Simulation summary

GaN, Ca(Ga)-Fe(Ga), charge -1, spin 5/2, about Cs symmetry, nucleus: Ga with 4 N at 1.90 to 1.96 Å, 3.21 Å from the atom with the most spin, mean of 2 alike | HSE06 (remark: the isotropic part lacks core polarization) | gallium-69 hyperfine parameter along the principal axis of weakest coupling 7.28 MHz | intermediate-magnitude principal value of the ⁶⁹Ga hyperfine tensor 7.85 MHz | ⁶⁹Ga A-tensor eigenvalue of largest magnitude 12.0 MHz
GaP, Au(Ga), charge -1, spin 1/2, about Cs symmetry, nucleus: Ga with 4 P at 2.32 to 2.37 Å, 5.95 Å from the atom with the most spin | HSE06 (remark: the isotropic part lacks core polarization) | gallium-69 hyperfine parameter along the principal axis of weakest coupling 32.4 MHz | intermediate-magnitude principal value of the ⁶⁹Ga hyperfine tensor 32.5 MHz | ⁶⁹Ga A-tensor eigenvalue of largest magnitude 44.8 MHz
β-Ga₂O₃, Li(Ga)-Zr(Ga), charge 0, spin 1/2, on the Ga site with 4 O at a mean 1.84 Å and the Ga site with 6 O at a mean 2.00 Å, about C1 symmetry, nucleus: Ga with 4 O at 1.81 to 1.89 Å, 1.89 Å from the atom with the most spin | HSE06 (remark: the isotropic part lacks core polarization) | gallium-69 hyperfine parameter along the principal axis of weakest coupling -78.6 MHz | intermediate-magnitude principal value of the ⁶⁹Ga hyperfine tensor -81.7 MHz | ⁶⁹Ga A-tensor eigenvalue of largest magnitude -83.7 MHz
GaAs, Os(Ga), charge 0, spin 1/2, about C3v symmetry, nucleus: Ga with 4 As at 2.45 Å, 7.96 Å from the atom with the most spin, mean of 3 alike | HSE06 (remark: sensitive to the k-mesh; rough, as it's sensitive to the k-mesh; the isotropic part lacks core polarization) | gallium-69 hyperfine parameter along the principal axis of weakest coupling 27.6 MHz | intermediate-magnitude principal value of the ⁶⁹Ga hyperfine tensor 27.8 MHz | ⁶⁹Ga A-tensor eigenvalue of largest magnitude 30.4 MHz